Calculated properties

compound & symmetry & case & functional & remark & log10 of the solubility in O atoms per host atom (100 °C) & log10 of the solubility in O atoms per host atom (400 °C) & log10 of the solubility in O atoms per host atom (800 °C) \\
\hline
vanadium disilicide (VSi$_{2}$) & P6$_{2}$22 & O interstitial ($\mathrm{O_{i}}$), under 1 bar each of H2O and H2, if no compound forms & r²SCAN+rVV10 on rescaled r²SCAN geometries & not checked against measurements & -34.7 & -20.1 & -13.2 \\